Simulation summary

- LiAgP2Te6 [C2, no. 5]: PBEsol ΔHf -0.04 eV/atom
- Al4SbAs3 [P-43m], +3% uniaxial strain along [001]: CHGNet 0.3.0+D3(BJ) (machine-learned potential) atomic volume 23.8 Å³/atom
- SnSi3O8 [R3m], at 7.5 GPa: LDA calculated minimum direct band gap 3.316 eV
- Sb3NTe3 [P-62m]: PBE lowest ω_opt(Γ) (< 0 if imaginary) -74.84 cm-1
- defect chalcopyrite CdGa2Te4, +3.6% biaxial strain in the (001) plane, other dimensions held: RPBE calculated electronic band gap 1.25 eV
- ordered Sn0.125Ge0.875 [Cm, no. 8], at 1 GPa: PBE distance from Sn to its farthest first-shell neighbor 2.652 angstrom, ΔV/V -1.717 %
- LaYSc2O6 [P3m1, no. 156]: LAK ΔHf -3.70 eV/atom
- ordered In0.25Ga0.75As [Amm2, no. 38], +1.5% biaxial strain in the (001) plane: GFN1-xTB (tight binding) (remark: without LO-TO splitting) highest-frequency Γ mode without LO–TO splitting 229 cm-1